Task: estimate the WC result for CuAgCo6 in C2/m, #12.
Answer: net magnetic moment 1.26 μB per atom

Task: estimate the MS-PBEl result for YTa4Mn5 in P4/mmm.
Answer: net magnetic moment 0.00 μB per atom

Task: estimate the GGA-PBEsol result for In2AgMnTe4 in I-42m, #121.
Answer: net magnetic moment 0.52 μB per atom

Q: What does r²SCAN give for GaNi8 in I4/mmm, #139?
A: The net magnetic moment is 0.47 μB per atom.

Task: estimate the rMS-RPBEl result for GaNi6Mn in P4/mmm, #123 (-0.8% uniaxial strain along [001]).
Answer: net magnetic moment 0.76 μB per atom

Q: What does r²SCAN give for Co3Mo in P-6m2, #187?
A: The net magnetic moment is 1.21 μB per atom.

Q: What does r2SCAN+SOC give for PdFeSb in P4/nmm, #129?
A: The net magnetic moment is 0.95 μB per atom.

Task: estimate the GGA-PBEsol result for Ni4Pd4Fe in I4/mmm, #139 (+3% biaxial strain in the (110) plane).
Answer: net magnetic moment 0.78 μB per atom

Task: estimate the r²SCAN result for In2Au5Co in Pmm2, #25.
Answer: net magnetic moment 0.23 μB per atom

Q: What does r²SCAN give for AlFe3 in Fm-3m, #225 (+2% biaxial strain in the (111) plane)?
A: The net magnetic moment is 1.89 μB per atom.
Experimentally, unstrained AlFe3 (Fm-3m) has a saturation moment per atom of 1.3 μB.

Task: estimate the GGA-PBEsol result for Fe7Zr4Ge6 in Im-3m, #229 (+3% biaxial strain in the (001) plane) (remark: doubtful).
Answer: net magnetic moment 0.31 μB per atom

Task: estimate the rev-vdW-DF2 result for VHf2S2Se4 in P3m1, #156 (on the lattice of Hf2TaS2Se4).
Answer: net magnetic moment 0.12 μB per atom

Task: estimate the r2SCAN+rVV10 result for CuSc2GeO5 in P3m1, #156.
Answer: net magnetic moment 0.11 μB per atom

Q: What does r²SCAN give for Ti2Cu3 in I4/mmm (+0.5% biaxial strain in the (001) plane)?
A: The net magnetic moment is 0.27 μB per atom.

Task: estimate the r²SCAN result for PdNiCo10Mn8 in I4/mmm, #139 (-2.4% biaxial strain in the (001) plane).
Answer: net magnetic moment 1.86 μB per atom

Q: What does GGA-PBEsol give for GaHgGd in P63/mmc, #194?
A: The net magnetic moment is 2.46 μB per atom.

Q: What does GGA-PBEsol give for Co2PtNi2Al5 in I4mm?
A: The net magnetic moment is 0.01 μB per atom.

Q: What does SCAN+rVV10 give for MoAg2Br6 in R-3, #148?
A: The net magnetic moment is 0.22 μB per atom.

Q: What does WC give for RuMn2C6P6 in P-31m, #162?
A: The net magnetic moment is 0.00 μB per atom.

Q: What does LDA give for VPt2S6 in R-3 (spins ferromagnetic)?
A: The net magnetic moment is 0.11 μB per atom.

Task: estimate the LDA result for cubic GaMn3 in Fm-3m, #225 (+3% biaxial strain in the (111) plane).
Answer: net magnetic moment 0.02 μB per atom
As measured, GaMn3 (cubic D0_3, Fm-3m) has a saturation moment per atom of 0.133 μB (film, 300 K, on V-buffered MgO, possible atomic disorder).

Q: What does GGA-PBEsol give for NiPd5Co4 in P2/m, #10?
A: The net magnetic moment is 0.99 μB per atom.

Task: estimate the LDA result for ordered CrAl0.5In0.5Se3 in Cm, #8 (spins alternating (001) planes).
Answer: net magnetic moment 0.00 μB per atom

Task: estimate the GGA-PBEsol result for Cr3Cu2SbSe8 in R-3m, #166 (spins 120° order).
Answer: net magnetic moment 0.00 μB per atom